With r2SCAN0, we obtain for Mg7PdSc16O32 [P-43m] (remark: the magnetic order is undecided) a total magnetic moment per atom of 0.04 μB/atom.

Calculations on GdGaO3 [Pnma] with PBE0 yield a theoretical direct gap E_g^dir of 6.45 eV, a theoretical band gap with SOC of 6.44 eV, a crystal density of 8.14 g/cm³ and an energy above the convex hull of competing phases of 39 meV/atom.

With DFT (r2SCAN), we obtain for Na2Ti3O7 [P2_1/m, monoclinic] an elongation of the equilibrium crystal shape of 1.21, an ECS flatness of 1.41, an area fraction of the dominant facet family in the Wulff shape of 39 %, an average surface energy γ_avg of the Wulff particle of 0.64 J/m², a formation energy at a particle size of 5 nm of -2.949 eV per atom and a sphericity Ψ of the equilibrium particle shape of 0.82.

Calculations on Pd2PbBi [Cm, monoclinic] with DFT (r2SCAN) yield a formation energy per atom of -0.28 eV per atom.